Simulation summary

Compound; Space group; Case; Theory; Remark; Result
FeCo3; P2/m; -; LDA; -; magnetic moment 1.85 μB per atom
baddeleyite-type NbNO; P2₁/c; -; PBEsol; -; formation energy -1.92 eV per atom
In₃Ga₂N₂As₃; Cm; -; HSE03; -; calculated band gap 0.00 eV
TiSnP₂N₆; Imm2; -; PBEsol; -; "hole mass (harmonic mean over directions) 0.876 m_e; energy of mixing from TiPN3 and SnPN3 in the Amm2 structure 17.11 meV/atom"
NaLiAl2O4; C2/m; (010) surface, 5.7 Å film; PBEsol; -; surface energy 1.55 J/m²
ZrTaB4; P6/mmm; W substituting for Zr, 1 in 4; MACE-MPA-0 (machine-learned potential); -; substitution energy 3.01 eV
ordered Hf₀.₅Ti₀.₅O₂; P2/c; (001) slab, 5.1 Å thin film; PBEsol; -; ionization energy 6.13 eV
Ga₃V₃N₈; P6̄; O replacing N (next to 3 V), site fraction 1/16; PBEsol; -; substitution energy -2.26 eV
ordered Sc₀.₅Ga₀.₅N; R3̄m; neutral Ga-site vacancy, +1% equibiaxial strain in (0001) ∥ cubic {111}, supercell size: 28 atoms; LDA; doubtful; "net spin moment of the cell 0.078 μB; largest spin moment on one atom 0.004 μB"
CoAuSi₂; Pmn2₁; (100) slab, 7.0 Å thin film; r2SCAN+rVV10; -; work function 4.88 eV
CaN₂ (calcium diazenide); I4/mmm; -; MS2; -; density of states within about 0.4 eV of the Fermi level 0.454 states/eV per atom
beta-silicon nitride; -; (0001) slab, 7.3 Å thin film; HSE06; -; ionization energy 6.63 eV